{"formula": "unterminated Ru(0001) vs. β-Si₃N₄(0001) functionalized with OH at 6.0/nm² and NH at 6.0/nm²", "case": "initial uptake of bis(ethylcyclopentadienyl)ruthenium after the inhibitor acetylacetone (enol) (100 Pa; a full layer wherever it stays), precursor pressure of 10 Pa", "xc": "transition-state theory on rev-vdW-DF2//r2SCAN+rVV10 (no better than guessing on published processes)", "remark": "this method missed its lab check on sticking probabilities; first steps on ideal surfaces, not a film's selectivity; the slab has a lower form; this approach missed its lab check on selectivity; uptake on Ru(0001) is rough", "log10(rate on Ru(0001) / rate on hydroxylated Si₃N₄) at 150 °C": 16.7, "log10(rate on Ru(0001) / rate on hydroxylated Si₃N₄) at 250 °C": 12.2, "log10(rate on Ru(0001) / rate on hydroxylated Si₃N₄) at 350 °C": 9.2}